DFT results

Q: What does r2SCAN+rVV10 give for C13H14AgClN2O4S2 (P-1)?
A: The pressure coefficient of the band gap dE_g/dP is -106 meV/GPa, the computed dE_g/d ln V is 1.18 eV, the computed direct band gap deformation potential ∂Eg,dir/∂ln V is 1.14 eV and the incompressibility K is 11.1 GPa.

Task: estimate the DFT-r2SCAN result for rhombohedral Ba2MgTe3O12 (R-3m).
Answer: pressure coefficient of the band gap dE_g/dP 64.1 meV/GPa, computed dE_g/d ln V -5.44 eV, computed direct band gap deformation potential ∂Eg,dir/∂ln V -5.79 eV and incompressibility K 84.9 GPa

Q: What does DFT-r2SCAN give for monoclinic InB3O6 (C2)?
A: The pressure coefficient of the band gap dE_g/dP is 66.7 meV/GPa, the computed dE_g/d ln V is -5.12 eV, the computed direct band gap deformation potential ∂Eg,dir/∂ln V is -6.43 eV and the incompressibility K is 76.7 GPa.

Task: estimate the DFT-r2SCAN result for Sn2ClF3 (P213).
Answer: pressure coefficient of the band gap dE_g/dP -0.3 meV/GPa, computed dE_g/d ln V 0.01 eV, computed direct band gap deformation potential ∂Eg,dir/∂ln V 0.45 eV and incompressibility K 20.9 GPa

Task: estimate the DFT-r2SCAN result for OsSbTe (P21/c).
Answer: pressure coefficient of the band gap dE_g/dP 13.1 meV/GPa, computed dE_g/d ln V -1.72 eV, computed direct band gap deformation potential ∂Eg,dir/∂ln V -2.27 eV and incompressibility K 131 GPa

Q: What does DFT-r2SCAN give for tetragonal La2Mo3O12 (P-421m)?
A: The pressure coefficient of the band gap dE_g/dP is 18.2 meV/GPa, the computed dE_g/d ln V is -0.94 eV, the computed direct band gap deformation potential ∂Eg,dir/∂ln V is -0.79 eV and the incompressibility K is 51.7 GPa.

Q: What does r2SCAN+rVV10 give for orthorhombic CeAgBiS4 (Imma)?
A: The pressure coefficient of the band gap dE_g/dP is 0.2 meV/GPa, the computed dE_g/d ln V is -0.01 eV, the computed direct band gap deformation potential ∂Eg,dir/∂ln V is -0.09 eV and the incompressibility K is 59.6 GPa.

Q: What does r2SCAN+rVV10 give for cubic Nd3Au3Sb4 (I-43d) (remark: 4f levels left out)?
A: The pressure coefficient of the band gap dE_g/dP is -2.6 meV/GPa, the computed dE_g/d ln V is 0.23 eV, the computed direct band gap deformation potential ∂Eg,dir/∂ln V is -1.44 eV and the incompressibility K is 87.0 GPa.